Q: What does r2SCAN give for Mn2Fe2SiP in P21/m?
A: The energy of formation is -0.40 eV/atom.

Task: estimate the r2SCAN+rVV10 result for AgFeSe$_{2}$ in R3m.
Answer: calculated band gap 0.28 eV
In experiments on AgFeSe2 (chalcopyrite, I-42d), the band gap is 0.23 eV.